Simulation summary

* Ta3Sn4HfS8 (#194): r²SCAN+rVV10 magnetization M 0.00 μB per atom
* CuPd3O4 (Pmna): HSE06 computed smallest direct gap 1.83 eV, calculated density 7.74 g cm⁻³, ΔE vs. competing phases -1 meV per atom
* BiZnSb (001) surface (#92): r²SCAN+rVV10 valence band maximum below the vacuum level 4.35 eV
* Al5AsP4 (#36): r²SCAN+rVV10 with the gap of HSE06, with independent particles largest principal refractive index in the long-wavelength limit 2.76, WDD single-effective-oscillator energy Eo 5.5 eV
* Ca3Mg6Ge2Si3 (P63/m): HSE06 computed bandgap energy 0.60 eV
* PbRe2O8 (P-3m1): HSE06 with spin-orbit coupling where it matters, averaged at 300 K, over all directions ⟨mh*⟩ (HSE06) 2.50 m_0
* Nb3Al5Ga6MgO24 (#8): r2SCAN ΔHf -2.70 eV atom⁻¹
* Ta3O9B (#74): HSE06 ΔHf -2.82 eV atom⁻¹